First-principles data

GaSn16(BF4)7F28 (Cm), (20-1) surface by r²SCAN+rVV10 => surface formation energy 0.21 J m-2
(10-11) Li8As2Se surface (R-3m) by r²SCAN+rVV10 => surface formation energy 0.53 J m-2
(1 0 3) UNi2Ge2 surface (I4/mmm) by r2SCAN => surface formation energy 1.22 J m-2
(3 1 0) Mg4ZnO5 surface (I4/m) by r2SCAN => surface formation energy 1.03 J m-2
TiVB4 (P6/mmm), (11-24) surface by r2SCAN => surface formation energy 2.85 J m-2
(2-1-12) Ta6CN2 surface (P-31m) by r2SCAN => surface formation energy 3.13 J m-2
(3 1 1) fluorite-type NiSi2 surface, no spin by r2SCAN => surface formation energy 1.40 J m-2
(3 1 2) SrNd2Se4 surface (I-42d) by r²SCAN+rVV10 => surface formation energy 0.87 J m-2
(1 1 2) In2AlP3 surface (I-4m2) by r²SCAN+rVV10 => surface formation energy 1.19 J m-2
(3 3 1) TiNiZn2 surface (F-43m), no spin by r2SCAN => surface formation energy 1.88 J m-2
Ca3Ga3N5 (P-1), (100) surface by r2SCAN => surface formation energy 1.15 J m-2
LaNi4Si (Cmmm), (041) surface, no spin by LDA => surface formation energy 1.87 J m-2
(0 1 0) Mg2Rh3Al surface (Cmmm) by r2SCAN => surface formation energy 1.69 J m-2
(0 1 0) Ni3Si2 surface (Cmcm), no spin by r2SCAN => surface formation energy 2.13 J m-2
(1 3 0) BaLaCuTe3 surface (Cmcm) by r2SCAN => surface formation energy 0.35 J m-2
(1 1 2) scheelite SrWO4 surface by r2SCAN => surface formation energy 0.64 J m-2
(0 0 1) Au3Sb surface (Pmmn) by r2SCAN => surface formation energy 0.39 J m-2
(10-11) corundum-type Mg4Ta2O9 surface by r2SCAN => surface formation energy 1.36 J m-2
HfNbN2 (P4/mmm), (110) surface by r2SCAN => surface formation energy 1.41 J m-2
(0 0 1) AgZn2GaS4 surface (I-42m) by r2SCAN => surface formation energy 0.63 J m-2
CdGa4Sb4Te (R3m), (11-26) surface by r²SCAN+rVV10 (remark: may be polar) => surface formation energy 0.75 J m-2
Ti3P-type Nb3Si (P42/n), (130) surface by r2SCAN => surface formation energy 2.45 J m-2
(1 0 1) Zr54Os17 surface (Immm) by r2SCAN => surface formation energy 1.89 J m-2
Hf6FeGa2 (P-62m), (10-10) surface, no spin by PBEsol => surface formation energy 1.95 J m-2